Simulation summary

r2SCAN run on CaMg3Ta2N6 (P1) finished: density ρ = 5.533 g cm⁻³, mean distance to the closest neighbouring atom = 1.995 Å, unit-cell parameter a = 5.299 Å, unit-cell edge length b = 6.018 Å, lattice constant c = 6.028 Å, average distance from the Ta site to its 4 nearest neighbors = 1.947 Å
PBEsol run on K₂SrCdNiS₄ (Cm, No. 8) finished: density ρ = 3.391 g cm⁻³, mean distance to the closest neighbouring atom = 2.604 Å, unit-cell parameter a = 15.79 Å, unit-cell edge length b = 4.055 Å, lattice constant c = 7.669 Å, lattice parameter β (conventional cell) = 111.9 degrees
r2SCAN run on Hf₃MoCN₃ (Amm2, No. 38) finished: density ρ = 12.41 g cm⁻³, mean distance to the closest neighbouring atom = 2.207 Å, unit-cell parameter a = 3.191 Å, unit-cell edge length b = 6.351 Å, lattice constant c = 9.055 Å, average distance from the Mo site to its 6 nearest neighbors = 2.284 Å
r2SCAN run on Nb-Mo-V compound NbMoV₄ (I-4m2, No. 119) finished: density ρ = 7.434 g cm⁻³, mean distance to the closest neighbouring atom = 2.637 Å, average distance between Nb and its 16 nearest neighbours = 2.956 Å, average distance between Mo and its 16 nearest neighbours = 2.956 Å
r2SCAN run on W-Mo compound WMo₂ (Fmmm, No. 69) finished: density ρ = 13.17 g cm⁻³, mean distance to the closest neighbouring atom = 2.735 Å, unit-cell parameter a = 3.161 Å, unit-cell edge length b = 4.475 Å, lattice constant c = 13.40 Å, average distance from the W site to its 8 nearest neighbors = 2.739 Å
r2SCAN run on Sc-Zr-Cu-Ga compound ScZrCu₂Ga₂ (P-6m2, No. 187) finished: density ρ = 6.750 g cm⁻³, mean distance to the closest neighbouring atom = 2.574 Å, unit-cell parameter a = 4.197 Å, lattice constant c = 6.493 Å, average distance from the Sc site to its 14 nearest neighbors = 2.995 Å
PBEsol run on Sr-Zn-Ga-Sn compound SrZn₂GaSn (Imm2, No. 44) finished: density ρ = 6.306 g cm⁻³, mean distance to the closest neighbouring atom = 2.712 Å, unit-cell parameter a = 4.317 Å, unit-cell edge length b = 4.394 Å, lattice constant c = 11.29 Å, average first-shell bond length around the Zn site = 2.790 Å
HSE06 run on B₃AlP₃As (Pmm2, No. 25) finished: density ρ = 3.365 g cm⁻³, mean distance to the closest neighbouring atom = 2.049 Å, unit-cell parameter a = 3.357 Å, unit-cell edge length b = 3.372 Å, lattice constant c = 9.906 Å, average distance from the B site to its 4 nearest neighbors = 2.019 Å
r2SCAN run on SrSnO₃ (strontium tin oxide) (Cmcm, No. 63) finished: density ρ = 6.347 g cm⁻³, mean distance to the closest neighbouring atom = 2.173 Å, unit-cell parameter a = 3.194 Å, unit-cell edge length b = 10.80 Å, lattice constant c = 7.719 Å, average distance from the Sr site to its 8 nearest neighbors = 2.602 Å; vs observed: SrSnO3 (perovskite, Pnma): density = 6.434 g/cm³ (from unit-cell volume)
HSE06 run on Ba2La2Cu2S4TeSe (Amm2) finished: density ρ = 4.956 g cm⁻³, mean distance to the closest neighbouring atom = 2.629 Å, unit-cell parameter a = 11.41 Å, unit-cell edge length b = 4.214 Å, lattice constant c = 14.14 Å, average distance between Se and its 2 nearest neighbours = 2.584 Å
r2SCAN run on IrRuO4 (Cmmm), 1 + 1 superlattice finished: density ρ = 9.417 g cm⁻³, mean distance to the closest neighbouring atom = 1.948 Å, unit-cell parameter a = 6.336 Å, unit-cell edge length b = 6.340 Å, lattice constant c = 3.137 Å, average distance between Ru and its 6 nearest neighbours = 1.971 Å
r2SCAN run on LaSbO₄ (C2/c, No. 15) finished: density ρ = 6.434 g cm⁻³, mean distance to the closest neighbouring atom = 2.025 Å, unit-cell parameter a = 7.200 Å, unit-cell edge length b = 11.35 Å, lattice constant c = 5.106 Å, lattice parameter β (conventional cell) = 126.6 degrees
r2SCAN run on Co-Pt-Cu-Ni compound Co₃Pt₆Cu₂Ni (C2/m, No. 12) finished: density ρ = 15.73 g cm⁻³, mean distance to the closest neighbouring atom = 2.628 Å, unit-cell parameter a = 4.692 Å, unit-cell edge length b = 8.093 Å, lattice constant c = 8.659 Å, lattice parameter β (conventional cell) = 100.1 degrees
r2SCAN run on Au₃TlTiS₄ (gold thallium titanium sulfide) (P-43m, No. 215) finished: density ρ = 7.201 g cm⁻³, mean distance to the closest neighbouring atom = 2.452 Å, unit-cell parameter a = 6.073 Å, average distance between Au and its 4 nearest neighbours = 2.538 Å
r2SCAN run on B₂Al₂P₃Sb (R3m, No. 160) finished: density ρ = 3.421 g cm⁻³, mean distance to the closest neighbouring atom = 2.158 Å, unit-cell parameter a = 3.277 Å, lattice constant c = 45.46 Å, average distance from the B site to its 4 nearest neighbors = 2.033 Å
r²SCAN+D3(BJ) run on HfNbSn2S4Se4 (P-1) finished: density ρ = 5.493 g cm⁻³, mean distance to the closest neighbouring atom = 2.557 Å, unit-cell parameter a = 7.062 Å, unit-cell edge length b = 7.126 Å, lattice constant c = 7.332 Å, average distance between Hf and its 6 nearest neighbours = 2.623 Å
rev-vdW-DF2 run on InNH2 (R3m) finished: density ρ = 4.074 g cm⁻³, mean distance to the closest neighbouring atom = 1.393 Å, unit-cell parameter a = 3.556 Å, lattice constant c = 14.61 Å, average first-shell bond length around the In site = 1.757 Å
r2SCAN run on Ti-Cd compound TiCd₂ (P6/mmm, No. 191) finished: density ρ = 7.680 g cm⁻³, mean distance to the closest neighbouring atom = 2.834 Å, unit-cell parameter a = 4.757 Å, lattice constant c = 3.009 Å, average distance from the Cd site to its 11 nearest neighbors = 3.004 Å
r2SCAN run on GaAlB2N4 (Amm2) finished: density ρ = 4.389 g cm⁻³, mean distance to the closest neighbouring atom = 1.696 Å, unit-cell parameter a = 2.813 Å, unit-cell edge length b = 5.621 Å, lattice constant c = 8.345 Å, average distance from the N site to its 4 nearest neighbors = 1.757 Å
r2SCAN run on CSi₃ (P-4m2, No. 115) finished: density ρ = 2.719 g cm⁻³, mean distance to the closest neighbouring atom = 2.061 Å, unit-cell parameter a = 3.429 Å, lattice constant c = 5.001 Å, average distance from the C site to its 4 nearest neighbors = 1.992 Å
HSE06 run on Y₅ScWO₁₂ (yttrium scandium tungsten oxide) (P1, No. 1) finished: density ρ = 5.763 g cm⁻³, mean distance to the closest neighbouring atom = 2.052 Å, unit-cell parameter a = 6.281 Å, unit-cell edge length b = 6.411 Å, lattice constant c = 6.446 Å, average distance between Sc and its 6 nearest neighbours = 2.178 Å
r2SCAN run on Cu2IrHg (P4/mmm) finished: density ρ = 15.14 g cm⁻³, mean distance to the closest neighbouring atom = 2.691 Å, unit-cell parameter a = 3.948 Å, lattice constant c = 3.659 Å, average distance from the Hg site to its 12 nearest neighbors = 2.725 Å
r2SCAN run on Rh-Cu-In-Sn compound Rh₃Cu₆InSn₂ (C2/m, No. 12) finished: density ρ = 10.15 g cm⁻³, mean distance to the closest neighbouring atom = 2.689 Å, unit-cell parameter a = 9.496 Å, unit-cell edge length b = 5.392 Å, lattice constant c = 6.663 Å, lattice parameter β (conventional cell) = 91.24 degrees
r2SCAN run on Sr4CdO5 (I4/mmm) finished: density ρ = 5.509 g cm⁻³, mean distance to the closest neighbouring atom = 2.444 Å, unit-cell parameter a = 3.607 Å, lattice constant c = 25.15 Å, average distance from the Cd site to its 6 nearest neighbors = 2.490 Å
r2SCAN run on HfTa₃CN₃ (P3m1, No. 156) finished: density ρ = 14.72 g cm⁻³, mean distance to the closest neighbouring atom = 2.206 Å, unit-cell parameter a = 3.030 Å, lattice constant c = 11.01 Å, average distance from the Ta site to its 6 nearest neighbors = 2.219 Å
r2SCAN run on Ti-Co-Ir-Al compound Ti₄CoIrAl₄ (P-1, No. 2) finished: density ρ = 6.066 g cm⁻³, mean distance to the closest neighbouring atom = 2.569 Å, unit-cell parameter a = 5.008 Å, unit-cell edge length b = 5.491 Å, lattice constant c = 5.984 Å, average distance between Co and its 8 nearest neighbours = 2.584 Å
r2SCAN run on TiTaCo₂Ge₂ (titanium tantalum cobalt germanide) (P4mm, No. 99) finished: density ρ = 9.811 g cm⁻³, mean distance to the closest neighbouring atom = 2.468 Å, unit-cell parameter a = 3.670 Å, lattice constant c = 6.182 Å, average distance from the Co site to its 8 nearest neighbors = 2.491 Å
r2SCAN run on Mg₂Ir₂P (magnesium iridium phosphide) (P4/mbm, No. 127) finished: density ρ = 9.627 g cm⁻³, mean distance to the closest neighbouring atom = 2.447 Å, unit-cell parameter a = 6.062 Å, lattice constant c = 4.356 Å, average distance from the Ir site to its 2 nearest neighbors = 2.292 Å
HSE06 run on Cs₅AuO₂Se (P4/mmm, No. 123) finished: density ρ = 4.750 g cm⁻³, mean distance to the closest neighbouring atom = 2.738 Å, unit-cell parameter a = 5.914 Å, lattice constant c = 9.720 Å, average distance from the Se site to its 12 nearest neighbors = 3.978 Å
r2SCAN run on W2Mo4RuAg (Pmmm) finished: density ρ = 12.78 g cm⁻³, mean distance to the closest neighbouring atom = 2.518 Å, unit-cell parameter a = 4.961 Å, unit-cell edge length b = 4.994 Å, lattice constant c = 5.039 Å, average distance from the Ag site to its 12 nearest neighbors = 2.810 Å
PBEsol run on Mo3WO12 (P1) finished: density ρ = 5.096 g cm⁻³, mean distance to the closest neighbouring atom = 1.767 Å, unit-cell parameter a = 5.248 Å, unit-cell edge length b = 5.327 Å, lattice constant c = 7.734 Å, average distance between W and its 6 nearest neighbours = 1.932 Å
r2SCAN run on Sc-Pd-Al compound Sc₂PdAl₃ (R-3m, No. 166) finished: density ρ = 4.396 g cm⁻³, mean distance to the closest neighbouring atom = 2.765 Å, unit-cell parameter a = 5.351 Å, lattice constant c = 12.67 Å, average distance from the Sc site to its 16 nearest neighbors = 3.137 Å